{"formula": "Nb2TiVSi4", "sg": "Pmm2", "case": "+1.2% uniaxial strain along [100]", "xc": "DFT (PBEsol)", "theoretical band gap E_g [eV]": 0.00}